compound	symmetry	case	method	ionization potential [eV]
O3-nickel dioxide	-	2D sheet, 1 monolayer	DFT-LDA	8.35
SrCrF6	R-3m	(11-20) surface, 7.1 Å film	DFT (r2SCAN)	8.14